First-principles data

Within DD-PBE0, an O vacancy containing two H atoms in an a-InGaZnO4 model cooled at 270 K/ps (average over sites) (remark: a learned potential made the glass; not checked against measurements) is found to have a (2+/0) CTL below the CBM of -0.10 eV and a CTL (+2/0) depth from the CBM, including any downhill hop at each charge of -0.02 eV.

Within HSE06 (relaxed in HSE06), hydrogen interstitial (H_i) in a-In-Ga-Zn-O with In:Ga:Zn = 10:1:1 (N = 177 atoms, sample 3) (remark: a learned potential made the glass; not checked against measurements; the RPA puts such levels lower in energy) is found to have a (+1/-1) transition level below the conduction band minimum (most stable site for each charge state, hydride only for charge -1) of -1.22 eV and an energy separation EC − ET for the +1/-1 transition between the lowest-energy sites of the two charge states of -1.11 eV.